Simulation summary

Al2AsBi in R3m, (11-20) surface, 8.4 Å film
functional: LDA
ionization energy: 4.92 eV

Sb2SeTe2 in R3m, 2D slab, 2 layers
functional: LDA
remark: doubtful
ionization energy: 4.73 eV

tetragonal zirconium oxysulfide (101) in P4/nmm, 9.3 Å film
functional: r2SCAN
ionization energy: 5.60 eV

thorium silicate, (110) thin film, about 13 Å thick, with Se for the outermost O
functional: HSE06
ionization energy: 5.93 eV

lithium fluoride, (001) thin film, about 10 Å thick
functional: HSE06@PBE
ionization energy: 9.44 eV

wurtzite zinc sulfide (10-10), 6.7 Å film
functional: PBEsol
ionization energy: 6.06 eV
experiment: ZnS (phase not stated): ionisation energy = 7.5 eV (photothreshold)

GeSiO4 in C2221, (110) surface, 5.1 Å film
functional: HSE06@PBE
ionization energy: 9.82 eV

In2NP (11-20) in R3m, 7.6 Å film
functional: LDA
ionization energy: 5.29 eV

MgCd2SeTe2 (11-20) in P3m1, 8.9 Å film
functional: PBEsol
ionization energy: 5.55 eV

HfZrS4 (100) in I-4m2, 5.1 Å film
functional: PBE
ionization energy: 6.27 eV

SnSb2Te4 in R-3m, sheet, 1 layer
functional: rVV10
ionization energy: 5.11 eV

GeSb2Se2Te2 in R3m, 2D slab, 2 layers
functional: HSE03
remark: doubtful
ionization energy: 5.90 eV

aragonite-type lanthanum borate (010), 7.6 Å film
functional: PBE+D3
ionization energy: 6.14 eV

MoS2, neutral Mo vacancy in a sheet, under +1.2% of biaxial strain in its plane, 36-atom cell
functional: LDA
ionization energy: 5.87 eV

triclinic ruthenium tetraphosphide (001), 18.8 Å film
functional: LDA
ionization energy: 5.26 eV

InAlN2 (110) in I-42d, 5.0 Å film
functional: PBE0@PBE
ionization energy: 6.29 eV

zinc-blende SiGe (110) in F-43m, 6.0 Å film, hydrogen-capped
functional: PBEsol
ionization energy: 4.71 eV

NaHS in P21/m, (010) surface, 9.0 Å film
functional: PBEsol
ionization energy: 5.44 eV

sodium chloride, (110) thin film, about 8 Å thick, with Li for the outermost Na
functional: PBE
ionization energy: 6.89 eV

4H-silicon carbide (10-10) in P6_3mc, 8.0 Å film, hydrogen-capped
functional: LDA
ionization energy: 5.18 eV

Bi2In2As3Br3, neutral arsenic-on-indium antisite defect (next to 1 As and 5 Br) in a sheet, 20-atom cell
functional: rVV10
remark: doubtful
ionization energy: 5.54 eV

indium nitride (110) in F-43m, 3.6 Å film
functional: LDA
ionization energy: 5.81 eV

Ge3SSeTe in P3m1, (11-20) surface, 4.0 Å film
functional: PBEsol
ionization energy: 4.98 eV

In5GaSe6, 2D slab
functional: r2SCAN
remark: doubtful
ionization energy: 6.24 eV